[optB88-vdW] Mo2Rh2Pt5 (space group C2/m): density of states within about 0.2 eV of the Fermi energy = 0.879 states/eV per atom
[DFT-PBEsol] monoclinic Sn4AuSb2 (space group C2/m), (100) facet, 11.9-Å-thick slab (remark: doubtful): density of states within about 0.2 eV of the Fermi energy = 0.465 states/eV per atom
[DFT-r2SCAN] MoCoNi2 (space group I4/mmm), (100) surface, 8.7 Å film: density of states within about 0.2 eV of the Fermi energy = 1.099 states/eV per atom
[DFT (LDA)] monoclinic CuClI (space group C2/m), 2D sheet, 2L: density of states within about 0.2 eV of the Fermi energy = 0.624 states/eV per atom
[DFT-HSE06] trigonal Bi2La3S (space group P-3m1): density of states within about 0.2 eV of the Fermi energy = 0.314 states/eV per atom
[DFT-HSE06] rhombohedral Al4CoIr2 (space group R-3m), (0001) facet, 19.9-Å-thick slab: density of states within about 0.2 eV of the Fermi energy = 0.421 states/eV per atom
[optB88-vdW] cubic AlPdPtMg (space group F-43m), (110) facet, 4.4-Å-thick slab: density of states within about 0.2 eV of the Fermi energy = 0.432 states/eV per atom
[BEEF-vdW] cubic Cu2Ti3O (space group P4132), (001) facet, 5.0-Å-thick slab: density of states within about 0.2 eV of the Fermi energy = 1.055 states/eV per atom
[DFT-r2SCAN] PtIn5 (space group I4/mcm), (110) surface, 7.0 Å film: density of states within about 0.2 eV of the Fermi energy = 0.442 states/eV per atom
[rMS-RPBEl] orthorhombic Cu3Ag2Pt (space group Pmmm), (110) facet, 4.4-Å-thick slab (remark: doubtful): density of states within about 0.2 eV of the Fermi energy = 0.343 states/eV per atom
[DFT-r2SCAN] tetragonal Pd4SrSi2 (space group P42/mnm), (001) facet, 7.5-Å-thick slab: density of states within about 0.2 eV of the Fermi energy = 0.414 states/eV per atom
[DFT-HSE06] orthorhombic Sc2SbSe (space group Pnma), (100) facet, 6.8-Å-thick slab: density of states within about 0.2 eV of the Fermi energy = 0.548 states/eV per atom
[DFT-HSE06] hexagonal InCuSc (space group P63/mmc), (11-20) facet, 6.7-Å-thick slab (remark: doubtful): density of states within about 0.2 eV of the Fermi energy = 0.604 states/eV per atom
[DFT-PBEsol] tetragonal InPtMg (space group I4mm), (100) facet, 12.1-Å-thick slab: density of states within about 0.2 eV of the Fermi energy = 0.293 states/eV per atom
[vdW-DF3-opt2] MgYZn (space group P-62m), (10-10) surface, 19.3 Å film: density of states within about 0.2 eV of the Fermi energy = 0.945 states/eV per atom
[DFT-PBEsol] orthorhombic GaMnB (space group Cmmm), (110) facet, 5.5-Å-thick slab: density of states within about 0.2 eV of the Fermi energy = 0.364 states/eV per atom, spin polarization P close to the Fermi level = 21.32 %, maximum local spin moment = 2.145 Bohr magnetons